First-principles data

KAg3S2 (Fd-3m); r²SCAN; magnetic moment 0.00 Bohr magnetons per atom
Re$_2$N (#194); r²SCAN; magnetic moment 0.00 Bohr magnetons per atom
PbICl (#189); r2SCAN+rVV10; magnetic moment 0.00 Bohr magnetons per atom
purple plague (AuAl$_2$) (#225); PBEsol; magnetic moment 0.00 Bohr magnetons per atom
SrHCl (P4/nmm); HSE06; magnetic moment 0.00 Bohr magnetons per atom
Ga$_4$Al$_6$Sn (#139); r²SCAN; magnetic moment 0.00 Bohr magnetons per atom
KSiP (#186); r²SCAN; magnetic moment 0.00 Bohr magnetons per atom
LiMgSn$_4$ (#123); r²SCAN; magnetic moment 0.00 Bohr magnetons per atom
BiTaO4 (Cmc21); r²SCAN; magnetic moment 0.00 Bohr magnetons per atom
Na5LuW4O16 (C2/m); LDA; magnetic moment 0.00 Bohr magnetons per atom
Li$_4$P (#187); r²SCAN; magnetic moment 0.18 Bohr magnetons per atom
Sr$_3$CaAg$_2$O$_6$ (#8); r2SCAN+rVV10 (remark: the magnetic order is undecided); magnetic moment 0.00 Bohr magnetons per atom
SrAuTeF (#67); r2SCAN+rVV10; magnetic moment 0.00 Bohr magnetons per atom
LaGaSb$_2$ (#20); r2SCAN+rVV10; magnetic moment 0.00 Bohr magnetons per atom
Ca$_{10}$V$_6$O$_{25}$ (#174); r²SCAN; magnetic moment 0.00 Bohr magnetons per atom
TlSbO2 (P4mm); HSE06; magnetic moment 0.00 Bohr magnetons per atom